We ran r2SCAN molecular dynamics on the recoil ejection of SiHBr2 from the surface of HBr/Si(100) at a coverage of 6.8 HBr per nm² (starting from the clean p(2×2) buckled-dimer surface) (individual trajectory after a 3.642 eV surface-normal kick toward the vacuum on SiHBr$_2$ as a whole, linked to the slab by 1 Si–Si bond, its Si located 1.29 Å below the uppermost atom, 1.18 nm² cell at 0 K) and found that its magnetisation integrated within the SiHBr$_2$ group's atomic spheres at t = 27.19 fs is 0.00 μB, its magnetisation integrated within the SiHBr$_2$ group's atomic spheres at t = 57.99 fs is 0.00 μB, its magnetisation integrated within the SiHBr$_2$ group's atomic spheres at t = 95.39 fs is 0.00 μB, its magnetisation integrated within the SiHBr$_2$ group's atomic spheres at t = 148.19 fs is 0.00 μB and its magnetisation integrated within the SiHBr$_2$ group's atomic spheres at t = 297.79 fs is 0.49 μB.